DFT results

Calculations on Ag on Zn's site next to Mg on Zn's site in wurtzite ZnO [P63mc] (charge 0, spin 1/2, about C1 symmetry, nucleus: O with 3 Zn at 1.94 Å and 1 Ag at 2.29 Å, 2.29 Å from the atom with the most spin) with HSE06 hybrid DFT yield an isotropic ¹⁷O hyperfine coupling a of -11.1 MHz, an axial ¹⁷O hyperfine coupling b (A∥ = a + 2b) of -10.2 MHz, a quadrupole coupling eQVzz/h of ¹⁷O of 1.06 MHz, a field-gradient asymmetry η of 0.58, a net spin on the atom (in its Voronoi cell) of 0.056 electrons and a net s spin on the atom (in its PAW sphere) of 0.002 electrons.
Calculations on barium substituting for hafnium complexed with an oxygen monovacancy in monoclinic hafnium oxide [P2_1/c] (charge -1, spin 1/2, on the O site with 3 Hf at a mean 2.08 Å, about C1 symmetry, nucleus: O with 4 Hf at 2.07 to 2.25 Å, 5.52 Å from the atom with the most spin) with PBEsol on HSE06 geometries yield an isotropic ¹⁷O hyperfine coupling a of -8.26 MHz, an axial ¹⁷O hyperfine coupling b (A∥ = a + 2b) of -1.45 MHz and a net spin on the atom (in its Voronoi cell) of 0.011 electrons.
With HSE06 hybrid DFT, we obtain for gallium substituting for hafnium complexed with lanthanum substituting for zirconium in ordered Hf0.5Zr0.5O2 [Pc] (polar orthorhombic phase, Hf and Zr in alternate (001) planes, charge -1, spin 1/2, about C1 symmetry, nucleus: O with 2 Zr at 2.05 to 2.16 Å and 1 Hf at 2.13 Å, 2.68 Å from the atom with the most spin) (remark: this charge is never the stable one) an isotropic ¹⁷O hyperfine coupling a of -2.40 MHz, an axial ¹⁷O hyperfine coupling b (A∥ = a + 2b) of -3.03 MHz, a quadrupole coupling eQVzz/h of ¹⁷O of 1.65 MHz, a field-gradient asymmetry η of 0.64, a net spin on the atom (in its Voronoi cell) of 0.015 electrons and a net p spin on the atom (in its PAW sphere) of 0.014 electrons.
With HSE06 hybrid DFT, we obtain for Cu on Mg's site in MgO [Fm-3m] (charge 0, spin 1/2, about D4h symmetry, nucleus: O with 1 Cu at 2.03 Å and 5 Mg at 2.11 to 2.17 Å, 2.03 Å from the atom with the most spin, mean of 2 alike) an isotropic ¹⁷O hyperfine coupling a of -37.2 MHz, an axial ¹⁷O hyperfine coupling b (A∥ = a + 2b) of -12.9 MHz, a quadrupole coupling eQVzz/h of ¹⁷O of -2.74 MHz, a field-gradient asymmetry η of 0.00, a net spin on the atom (in its Voronoi cell) of 0.070 electrons and a net s spin on the atom (in its PAW sphere) of 0.005 electrons.
Calculations on manganese substituting for tin in rutile tin dioxide [P4_2/mnm] (charge +1, spin 2, about C2v symmetry, nucleus: O with 1 Mn at 1.92 Å and 2 Sn at 2.09 to 2.11 Å, 1.92 Å from the atom with the most spin, mean of 4 alike) with HSE06 hybrid DFT yield an isotropic ¹⁷O hyperfine coupling a of -1.16 MHz, an axial ¹⁷O hyperfine coupling b (A∥ = a + 2b) of -3.79 MHz, a quadrupole coupling eQVzz/h of ¹⁷O of 6.26 MHz, a field-gradient asymmetry η of 0.46, a net spin on the atom (in its Voronoi cell) of 0.031 electrons and a net p spin on the atom (in its PAW sphere) of 0.016 electrons.
Calculations on rhodium substituting for aluminum in corundum (alumina) (charge +2, spin 1, about C1 symmetry, nucleus: O with 1 Rh at 1.84 Å and 3 Al at 1.93 to 2.11 Å, 1.84 Å from the atom with the most spin) with r2SCAN on HSE06 geometries (remark: in a test radical the isotropic part was over 25% off the all-electron value) yield an isotropic ¹⁷O hyperfine coupling a of -19.1 MHz and an axial ¹⁷O hyperfine coupling b (A∥ = a + 2b) of -11.7 MHz.
With PBEsol on HSE06 geometries, we obtain for vanadium substituting for hafnium in hafnon (hafnium silicate) (charge 0, spin 1/2, about D2d symmetry, nucleus: O with 1 Si at 1.63 Å, 1 V at 2.05 Å and 1 Hf at 2.27 Å, 2.05 Å from the atom with the most spin, mean of 4 alike) an isotropic ¹⁷O hyperfine coupling a of 7.99 MHz, an axial ¹⁷O hyperfine coupling b (A∥ = a + 2b) of -3.81 MHz and a net spin on the atom (in its Voronoi cell) of 0.017 electrons.
With PBEsol on HSE06 geometries, we obtain for Co on Ti's site in anatase TiO2 [I41/amd] (charge +2, spin 3/2, about C1 symmetry, nucleus: O with 1 Co at 1.83 Å and 2 Ti at 2.16 to 2.32 Å, 1.83 Å from the atom with the most spin) (remark: a lower, rearranged state exists; another electronic state than HSE06's) an isotropic ¹⁷O hyperfine coupling a of -9.32 MHz, an axial ¹⁷O hyperfine coupling b (A∥ = a + 2b) of -30.3 MHz, a quadrupole coupling eQVzz/h of ¹⁷O of -6.42 MHz and a net spin on the atom (in its Voronoi cell) of 0.604 electrons.
Calculations on scandium substituting for zirconium complexed with an oxygen monovacancy in monoclinic zirconia (charge 0, spin 1/2, on the O site with 3 Zr at a mean 2.09 Å, about C1 symmetry, nucleus: O with 2 Zr at 2.03 to 2.06 Å and 1 Sc at 2.13 Å, 3.62 Å from the atom with the most spin) with HSE06 hybrid DFT yield an isotropic ¹⁷O hyperfine coupling a of -9.03 MHz, an axial ¹⁷O hyperfine coupling b (A∥ = a + 2b) of -2.19 MHz, a quadrupole coupling eQVzz/h of ¹⁷O of 0.82 MHz, a field-gradient asymmetry η of 0.51, a net spin on the atom (in its Voronoi cell) of 0.033 electrons and a net s spin on the atom (in its PAW sphere) of 0.001 electrons.
With HSE06 hybrid DFT, we obtain for nitrogen substituting for oxygen complexed with zirconium substituting for lanthanum in hexagonal lanthanum oxide (charge +1, spin 1/2, on the O site with 6 La at a mean 2.73 Å, about C1 symmetry, nucleus: O with 4 La at 2.36 to 2.50 Å, 4.87 Å from the atom with the most spin) (remark: this charge is never the stable one) an isotropic ¹⁷O hyperfine coupling a of -4.81 MHz, an axial ¹⁷O hyperfine coupling b (A∥ = a + 2b) of -2.09 MHz, a quadrupole coupling eQVzz/h of ¹⁷O of -0.73 MHz, a field-gradient asymmetry η of 0.50, a net spin on the atom (in its Voronoi cell) of 0.012 electrons and a net s spin on the atom (in its PAW sphere) of 0.001 electrons.
Calculations on a vacancy of O next to a vacancy of O in rutile GeO2 [P42/mnm] (charge +1, spin 1/2, about C2h symmetry, nucleus: O with 3 Ge at 1.87 to 1.88 Å, 4.36 Å from the atom with the most spin, mean of 4 alike) with PBEsol on HSE06 geometries yield an isotropic ¹⁷O hyperfine coupling a of -6.37 MHz, an axial ¹⁷O hyperfine coupling b (A∥ = a + 2b) of -0.88 MHz, a quadrupole coupling eQVzz/h of ¹⁷O of 7.71 MHz and a net spin on the atom (in its Voronoi cell) of 0.005 electrons.
With r2SCAN on HSE06 geometries, we obtain for Sc on Si's site next to interstitial O in 4H-SiC [P63mc] (4H polytype, charge 0, spin 1/2, on the quasi-cubic site of Si, about Cs symmetry, nucleus: O with 1 C at 1.36 Å, 1 Si at 1.66 Å and 1 Sc at 2.03 Å, part of the defect, 1.36 Å from the atom with the most spin) (remark: in a test radical the isotropic part was over 25% off the all-electron value) an isotropic ¹⁷O hyperfine coupling a of -21.8 MHz and an axial ¹⁷O hyperfine coupling b (A∥ = a + 2b) of -12.4 MHz.
Calculations on silicon substituting for yttrium complexed with an yttrium monovacancy in cubic yttrium oxide (charge -1, spin 1/2, on the Y site with 6 O at a mean 2.28 Å and the Y site with 6 O at a mean 2.28 Å, about C1 symmetry, nucleus: O with 1 Si at 1.68 Å and 3 Y at 2.53 to 2.87 Å, 2.72 Å from the atom with the most spin) with DD-PBE0 on HSE06 geometries (remark: this charge is never the stable one) yield an isotropic ¹⁷O hyperfine coupling a of -11.5 MHz, an axial ¹⁷O hyperfine coupling b (A∥ = a + 2b) of -9.12 MHz, a quadrupole coupling eQVzz/h of ¹⁷O of -4.08 MHz and a net spin on the atom (in its Voronoi cell) of 0.050 electrons.
Calculations on an oxygen monovacancy complexed with an oxygen monovacancy in IGZO (InGaZnO4) [P2/m] (Ga and Zn ordered in rows, charge +1, spin 1/2, on the O site with 3 In and 1 Zn at a mean 2.12 Å and the O site with 3 In and 1 Zn at a mean 2.12 Å, about C2h symmetry, nucleus: O with 1 Ga at 1.94 Å and 3 In at 2.19 to 2.24 Å, 2.19 Å from the atom with the most spin, mean of 4 alike) with r2SCAN on HSE06 geometries (remark: this charge is never the stable one; in a test radical the isotropic part was over 25% off the all-electron value) yield an isotropic ¹⁷O hyperfine coupling a of -21.4 MHz and an axial ¹⁷O hyperfine coupling b (A∥ = a + 2b) of -2.57 MHz.
With DD-PBE0 on HSE06 geometries, we obtain for nitrogen substituting for oxygen complexed with tin substituting for indium in bixbyite indium oxide [Ia-3] (charge +1, spin 1/2, on the In site with 6 O at a mean 2.18 Å, about C1 symmetry, nucleus: O with 4 In at 2.16 to 2.23 Å, 2.81 Å from the atom with the most spin) an isotropic ¹⁷O hyperfine coupling a of -12.0 MHz, an axial ¹⁷O hyperfine coupling b (A∥ = a + 2b) of -8.15 MHz, a quadrupole coupling eQVzz/h of ¹⁷O of 0.96 MHz and a net spin on the atom (in its Voronoi cell) of 0.045 electrons.
With r2SCAN on HSE06 geometries, we obtain for nitrogen substituting for oxygen in zirconium silicate (ZrSiO4) [I4_1/amd] (charge +2, spin 1/2, about C1 symmetry, nucleus: O with 1 N at 1.40 Å, 1 Si at 1.78 Å and 2 Zr at 2.45 to 2.53 Å, 1.4 Å from the atom with the most spin) (remark: a lower, rearranged state exists; in a test radical the isotropic part was over 25% off the all-electron value) an isotropic ¹⁷O hyperfine coupling a of -26.2 MHz and an axial ¹⁷O hyperfine coupling b (A∥ = a + 2b) of -14.5 MHz.
With HSE06 hybrid DFT, we obtain for gallium substituting for silicon complexed with an interstitial sodium atom in α-quartz silica [P3_221] (charge +1, spin 1/2, about C1 symmetry, nucleus: O with 1 Si at 1.60 Å and 1 Ga at 1.78 Å, 2.73 Å from the atom with the most spin) (remark: HSE06, which gave the structure, may spread the hole too far) an isotropic ¹⁷O hyperfine coupling a of -6.49 MHz, an axial ¹⁷O hyperfine coupling b (A∥ = a + 2b) of -14.7 MHz, a quadrupole coupling eQVzz/h of ¹⁷O of -4.98 MHz, a field-gradient asymmetry η of 0.33, a net spin on the atom (in its Voronoi cell) of 0.083 electrons and a net s spin on the atom (in its PAW sphere) of 0.002 electrons.
With r2SCAN on HSE06 geometries, we obtain for Re on Ga's site in beta-Ga2O3 [C2/m] (charge +1, spin 3/2, on the Ga site with 6 O at a mean 2.00 Å, about Cs symmetry, nucleus: O with 2 Ga at 1.85 Å and 1 Re at 2.00 Å, 2.0 Å from the atom with the most spin) (remark: in a test radical the isotropic part was over 25% off the all-electron value) an isotropic ¹⁷O hyperfine coupling a of -5.38 MHz and an axial ¹⁷O hyperfine coupling b (A∥ = a + 2b) of -3.11 MHz.